Computed values

Within r²SCAN+rVV10, GeH4 adsorbed on bare Ge(100) in the p(2×2) buckled-dimer reconstruction (1.28 nm² cell) is found to have a closest approach of the molecule's H to any surface Ge atom of 1.95 angstrom and a percentage elongation of the most stretched Ge-H bond of the adsorbate of 5 %.